First-principles data

[r²SCAN] cubic TiIr(100) surface [Pm-3m], outermost layer a half-occupied layer of Ti, subsurface Ir: outer atoms move out from slab middle (Ti) = -0.22 Å
[r²SCAN with HSE06 band edges] monoclinic Al7BN8 [Cm], V_N, 2a site at (0.42, 0, 0.67): zero phonon line (electron capture at charge +2) = 3.87 eV, relaxation energy (electron capture at charge +2) = 1.12 eV, mean phonon energy (electron capture at charge +2) = 66 meV, lower bound on the Huang Rhys factor (electron capture at charge +2) = 16.9, classical barrier to nonradiative capture (electron capture at charge +2) = 1.69 eV, emission peak if radiative (electron capture at charge +2) = 2.75 eV
[r²SCAN] SrAgRhGe2 [I4/mmm], random solid solution: volume = 20.2 Å³/atom
[r²SCAN with HSE06 band edges] tetragonal SrWO4 [P4/nbm], La_Sr (remark: further charges may be stable): zero phonon line (hole capture at charge 0) = 4.24 eV, relaxation energy (hole capture at charge 0) = 1.02 eV, mean phonon energy (hole capture at charge 0) = 82 meV, lower bound on the Huang Rhys factor (hole capture at charge 0) = 12.4, classical barrier to nonradiative capture (hole capture at charge 0) = 2.53 eV, emission peak if radiative (hole capture at charge 0) = 3.22 eV
[r²SCAN+rVV10 with HSE06 band edges] cubic Cd8Te7Se [F-43m], Se_Cd, 16e Wyckoff site, (x, y, z) = (0.13, 0.13, 0.13) (remark: further charges may be stable): zero phonon line (electron capture at charge +1) = 1.10 eV, relaxation energy (electron capture at charge +1) = 0.46 eV, mean phonon energy (electron capture at charge +1) = 16 meV, lower bound on the Huang Rhys factor (electron capture at charge +1) = 29.2, classical barrier to nonradiative capture (electron capture at charge +1) = 0.22 eV, emission peak if radiative (electron capture at charge +1) = 0.63 eV
[r²SCAN] beta-RuP4(111) surface, outermost layer P, subsurface P and Ru: surface energy = 1.24 J/m2
[r²SCAN] A-site-ordered BaLaMn2O6(001) surface, outermost layer Mn, subsurface 2 O: work function = 5.36 eV
[r²SCAN] cubic Sc2O3 [Ia-3], V_Sc-Mg_Sc complex (remark: the host may rearrange around v_Sc(+1)): binding energy (positive if they attract) (Mg_Sc(-1) + v_Sc(+1) → Mg_Sc–v_Sc(0)) = 0.70 eV